1. cubic ordered Mg0.5Cd0.5In2Se4 (space group No. 216): PBEsol+D3(BJ) theoretical band gap 0.38 eV
2. orthorhombic ordered W0.25Mo0.75S2 (space group No. 25), (010) biaxial strain, ε = -1%: HSE06@PBE theoretical band gap 1.30 eV
3. trigonal AuCuSn2 (space group No. 164), uniaxial strain ε = -3% along [0001]: LDA (VWN) theoretical band gap 0.00 eV
4. trigonal Co2Ni (space group No. 164): r2SCAN theoretical band gap 0.00 eV
5. wurtzite aluminium phosphide, uniaxial strain ε = +3% along [11-20]: HSE06 theoretical band gap 2.24 eV [measured: unstrained AlP (phase not stated): band gap = 2.5 eV (indirect, at low temperature)]
6. NaBaZrBiO6 (space group I-4m2): PBEsol theoretical band gap 1.18 eV
7. tetragonal GaAl2PAs2 (space group No. 119), (001) biaxial strain, ε = +3%: PBE0@PBE theoretical band gap 2.20 eV
8. monoclinic BaAl2TiO6 (space group No. 11): PBE theoretical band gap 1.71 eV